DFT results

With ωB97X-D3(BJ), we obtain for gaseous Mo(PhMe)2 a net dipole moment of 0.47 D.